First-principles data

| Crystal | Case | Method | Average Bader charge of Y [e] | Average Bader charge of Zr [e] | Average Bader charge of O [e] |
|---|---|---|---|---|---|
| Y-doped m-ZrO2 (P21/c), 6.25 cat% Y, with 1.56% compensating O vacancies | film constrained in plane to the (111) net of the polar phase, biaxially strained by +3%, own lowest-energy orientation, alloy modeled by one Zr30Y2O63 SQS | r2SCAN+rVV10 | 2.24 | 2.68 | -1.35 |